As measured, WSi2 (hexagonal, P6222) has a band gap of 0.4 eV (film, resistivity vs temperature). Within DFT-HSE06, hexagonal tungsten disilicide [No. 180] (-3.6% biaxial strain in the (0001) plane) is found to have a calculated bandgap energy of 0.79 eV.
Within DFT-HSE06, an atomically thin sheet of Ga2SeTe2 (on the lattice of Sb2SeTe2) is found to have a calculated bandgap energy of 0.00 eV.
Within HSE06@PBE, ordered Cd0.5Zn0.5Cl2 [No. 12] (+1.5% shear strain between [010] and [001]) is found to have a calculated bandgap energy of 4.98 eV.
A sheet of WMoS4 was studied in DFT (LDA), where its calculated bandgap energy equals 1.81 eV.
Ti3MoS2Se6 [No. 156] was studied in DFT (LDA), where its calculated bandgap energy equals 0.00 eV.
Within PBE+D3(BJ), BiSbTe3 [No. 160] (remark: doubtful: the gap is so narrow that the bands may be crossed or inverted) is found to have a calculated bandgap energy of 0.10 eV.
Mo4SSe7 [Pm] was studied in GLLB-SC, where its calculated bandgap energy equals 1.30 eV.
Pb3Zr2O7 [No. 139] was studied in DFT-PBE, where its calculated bandgap energy equals 2.12 eV.
In the lab, GeSb4Te7 (amorphous) shows an optical gap of 0.5 eV (film, optical transmission). hexagonal GST-147 was studied in GLLB-SC, where its calculated bandgap energy equals 0.30 eV.
As measured, C (Fd-3m) has a band gap of 5.45 eV (diamond, 298 K). cubic diamond (carbon) was studied in DFT-HSE06, where its calculated bandgap energy equals 5.79 eV.
In experiments on NaBiO3 (R-3) at ambient pressure, the band gap is 2.53 eV. ilmenite NaBiO3 [R-3] (at 1.5 GPa) was studied in HSE06@PBE, where its calculated bandgap energy equals 2.47 eV.
Within DFT-HSE06, YPaO4 [I41/amd] (+1.5% biaxial strain in the (001) plane) is found to have a calculated bandgap energy of 4.37 eV.
As measured, CsSnI2Br (phase not stated) has an optical gap of 1.37 eV (Tauc plot). CsSnI2Br [No. 74] (Imma order) was studied in DFT-PBEsol (remark: doubtful: the gap is so narrow that the bands may be crossed or inverted), where its calculated bandgap energy equals 0.10 eV.
Within DFT-PBE, CaCoNiAs2 [I-4m2] (+2% biaxial strain in the (110) plane) is found to have a calculated bandgap energy of 0.00 eV.
AlNbTe4 [No. 23] was studied in B3PW91, where its calculated bandgap energy equals 1.42 eV.
PbRu2SnO6 [P4/mmm] (at 8 GPa) was studied in rSCAN, where its calculated bandgap energy equals 0.00 eV.
Au3In3N2Sb2 [No. 99] (on the lattice of Au3In3N2Bi2) was studied in DFT-PBE, where its calculated bandgap energy equals 0.00 eV.
Measurements on unstrained AlN (2H, P63mc) find a band gap of 6.2 eV (direct). Within mBJ+SOC, wurtzite AlN [P63mc] (on the lattice of GaN) is found to have a calculated bandgap energy of 4.38 eV.
Within RPBE, Ni3Cu3Sn2 [No. 25] (+3.6% uniaxial strain along [001]) is found to have a calculated bandgap energy of 0.00 eV.
Within DFT-PBE, Pd3Cu [Cmmm] (-1.6% biaxial strain in the (001) plane) is found to have a calculated bandgap energy of 0.00 eV.
Within DFT-PBEsol, ordered Ta0.5Nb0.5N [No. 12] (+3% biaxial strain in the (001) plane, other dimensions held) is found to have a calculated bandgap energy of 0.00 eV.
Experimentally, TiO2 (I41/amd) has a band gap of 3.15 eV (anatase). anatase titanium dioxide [No. 141] was studied in DFT-HSE06, where its calculated bandgap energy equals 3.53 eV.
WMo3Se4Te4 [No. 156] was studied in DFT-HSE06, where its calculated bandgap energy equals 0.83 eV.
Li2TaNbO6 [R3] was studied in DFT-HSE06, where its calculated bandgap energy equals 5.00 eV.